Nb2Pd (I4/mcm), -2.4% biaxial strain in the (001) plane, other dimensions held by MACE-MPA-0 (machine-learned potential) => lowest optical phonon at the zone centre (negative if imaginary) 88.64 cm⁻¹
SnAuHf (F-43m) by optB88-vdW => volume 22.9 Å³ per atom